Simulation summary

formula & space group & theory & result \\
\hline
TaNb$_6$Pd & Pm$\bar{3}$ & DFT (r2SCAN) & states at the Fermi level per eV per atom of its element (Ta 5d) 1.27; states at the Fermi level per eV per atom of its element (Nb 4d) 1.47; states at the Fermi level per eV per atom of its element (Pd 4d) 0.58 \\
LaIrGeSi & Cmcm & DFT (r2SCAN) & states at the Fermi level per eV per atom of its element (La 5d) 0.56; states at the Fermi level per eV per atom of its element (La 4f) 0.079; states at the Fermi level per eV per atom of its element (Ir 5d) 0.41; states at the Fermi level per eV per atom of its element (Ge 4s) 0.046; states at the Fermi level per eV per atom of its element (Ge 4p) 0.28; states at the Fermi level per eV per atom of its element (Si 3p) 0.28 \\
Co$_3$B & Pnma & DFT (r2SCAN) & states at the Fermi level per eV per atom of its element (Co 3d) 0.93; states at the Fermi level per eV per atom of its element (B 2p) 0.18 \\
CeTiAsO$_2$ & Cmcm & DFT (r2SCAN) & states at the Fermi level per eV per atom of its element (Ce 5d) 0.020; states at the Fermi level per eV per atom of its element (Ce 4f) 2.78; states at the Fermi level per eV per atom of its element (Ti 3d) 0.32; states at the Fermi level per eV per atom of its element (As 4s) 0.009; states at the Fermi level per eV per atom of its element (As 4p) 0.12; states at the Fermi level per eV per atom of its element (O 2p) 0.028 \\
La$_2$IrPd$_3$Ge$_4$ & P4mm & DFT (r2SCAN) & states at the Fermi level per eV per atom of its element (La 5d) 0.75; states at the Fermi level per eV per atom of its element (La 4f) 0.086; states at the Fermi level per eV per atom of its element (Ir 5d) 0.45; states at the Fermi level per eV per atom of its element (Pd 4d) 0.32; states at the Fermi level per eV per atom of its element (Ge 4s) 0.053; states at the Fermi level per eV per atom of its element (Ge 4p) 0.47 \\
Rh$_5$Zn$_4$In & P4/mmm & DFT (r2SCAN) & states at the Fermi level per eV per atom of its element (Rh 4d) 0.61; states at the Fermi level per eV per atom of its element (Zn 3d) 0.020; states at the Fermi level per eV per atom of its element (In 5s) 0.022; states at the Fermi level per eV per atom of its element (In 5p) 0.15 \\
TbCoSi$_2$ & Cmcm & DFT (r2SCAN) & states at the Fermi level per eV per atom of its element (Tb 5d) 0.48; states at the Fermi level per eV per atom of its element (Co 3d) 0.69; states at the Fermi level per eV per atom of its element (Si 3p) 0.20 \\
SrZnSbH & P4/nmm & DFT (r2SCAN) & states at the Fermi level per eV per atom of its element (Sr 4d) 0.005; states at the Fermi level per eV per atom of its element (Zn 3d) 0.002; states at the Fermi level per eV per atom of its element (Sb 5s) 0.00; states at the Fermi level per eV per atom of its element (Sb 5p) 0.053; states at the Fermi level per eV per atom of its element (H 1s) 0.001 \\
YMg$_{14}$Cu & Amm2 & DFT (r2SCAN) & states at the Fermi level per eV per atom of its element (Y 4d) 1.59; states at the Fermi level per eV per atom of its element (Cu 3d) 0.078 \\
Sc$_4$AlN$_2$S & P$\bar{6}$m2 & DFT (r2SCAN) & states at the Fermi level per eV per atom of its element (Sc 3d) 0.66; states at the Fermi level per eV per atom of its element (Al 3p) 0.30; states at the Fermi level per eV per atom of its element (N 2p) 0.030; states at the Fermi level per eV per atom of its element (S 3p) 0.040 \\
BaCoSi$_2$ & Pmmn & DFT (r2SCAN) & states at the Fermi level per eV per atom of its element (Ba 5d) 0.66; states at the Fermi level per eV per atom of its element (Co 3d) 0.87; states at the Fermi level per eV per atom of its element (Si 3p) 0.30 \\
Hf$_2$TaAl & P4/mmm & DFT (r2SCAN) & states at the Fermi level per eV per atom of its element (Hf 5d) 0.77; states at the Fermi level per eV per atom of its element (Ta 5d) 1.35; states at the Fermi level per eV per atom of its element (Al 3p) 0.43 \\
Ti4Mn3Ir & Pmmm & DFT (r2SCAN) & states at the Fermi level per eV per atom of its element (Ti 3d) 0.35; states at the Fermi level per eV per atom of its element (Mn 3d) 0.80; states at the Fermi level per eV per atom of its element (Ir 5d) 0.14 \\
Hf$_3$Pt$_{12}$Sn & P4/mmm & DFT (r2SCAN) & states at the Fermi level per eV per atom of its element (Hf 5d) 0.041; states at the Fermi level per eV per atom of its element (Pt 5d) 0.12; states at the Fermi level per eV per atom of its element (Sn 5s) 0.011; states at the Fermi level per eV per atom of its element (Sn 5p) 0.22 \\
Ti$_2$Mn$_2$Fe$_2$GeSi & P$\bar{4}$m2 & DFT (r2SCAN) & states at the Fermi level per eV per atom of its element (Ti 3d) 0.46; states at the Fermi level per eV per atom of its element (Mn 3d) 0.66; states at the Fermi level per eV per atom of its element (Fe 3d) 0.63; states at the Fermi level per eV per atom of its element (Ge 4s) 0.028; states at the Fermi level per eV per atom of its element (Ge 4p) 0.14; states at the Fermi level per eV per atom of its element (Si 3p) 0.19 \\
Pd$_4$Au$_3$Ga$_2$ & C2/m & DFT (r2SCAN) & states at the Fermi level per eV per atom of its element (Pd 4d) 0.21; states at the Fermi level per eV per atom of its element (Au 5d) 0.092; states at the Fermi level per eV per atom of its element (Ga 4s) 0.094; states at the Fermi level per eV per atom of its element (Ga 4p) 0.31 \\
Sn4BiSbTe2 & P2/m & r²SCAN+rVV10 & states at the Fermi level per eV per atom of its element (Sn 5s) 0.21; states at the Fermi level per eV per atom of its element (Sn 5p) 0.28; states at the Fermi level per eV per atom of its element (Bi 6s) 0.018; states at the Fermi level per eV per atom of its element (Bi 6p) 0.75; states at the Fermi level per eV per atom of its element (Sb 5s) 0.024; states at the Fermi level per eV per atom of its element (Sb 5p) 0.60 \\
Nb$_2$NiSe$_4$S$_2$ & C2/m & r²SCAN+rVV10 & states at the Fermi level per eV per atom of its element (Ni 3d) 0.15; states at the Fermi level per eV per atom of its element (Nb 4d) 0.39; states at the Fermi level per eV per atom of its element (Se 4p) 0.078; states at the Fermi level per eV per atom of its element (S 3p) 0.061 \\
Y$_2$MgSnN & P4/mmm & DFT (r2SCAN) & states at the Fermi level per eV per atom of its element (Y 4d) 0.68; states at the Fermi level per eV per atom of its element (Sn 5s) 0.020; states at the Fermi level per eV per atom of its element (Sn 5p) 0.13; states at the Fermi level per eV per atom of its element (N 2p) 0.093 \\
CrCoRh$_6$ & P4/mmm & DFT (r2SCAN) & states at the Fermi level per eV per atom of its element (Cr 3d) 0.75; states at the Fermi level per eV per atom of its element (Co 3d) 0.93; states at the Fermi level per eV per atom of its element (Rh 4d) 0.81 \\
Co$_2$MnNb$_4$Se$_{12}$ & C2/m & r²SCAN+rVV10 & states at the Fermi level per eV per atom of its element (Co 3d) 0.17; states at the Fermi level per eV per atom of its element (Mn 3d) 0.65; states at the Fermi level per eV per atom of its element (Nb 4d) 0.52; states at the Fermi level per eV per atom of its element (Se 4p) 0.060 \\
Ba$_2$Mg$_3$In$_2$ & C2/m & DFT (r2SCAN) & states at the Fermi level per eV per atom of its element (Ba 5d) 0.75; states at the Fermi level per eV per atom of its element (In 5s) 0.049; states at the Fermi level per eV per atom of its element (In 5p) 0.58 \\
Mg$_4$AgGa$_3$ & Pmma & DFT (r2SCAN) & states at the Fermi level per eV per atom of its element (Ag 4d) 0.038; states at the Fermi level per eV per atom of its element (Ga 4s) 0.092; states at the Fermi level per eV per atom of its element (Ga 4p) 0.43 \\
Ba$_3$Si$_2$N$_2$ & P2$_1$/m & r²SCAN+rVV10 & states at the Fermi level per eV per atom of its element (Ba 5d) 0.21; states at the Fermi level per eV per atom of its element (Si 3p) 0.26; states at the Fermi level per eV per atom of its element (N 2p) 0.099 \\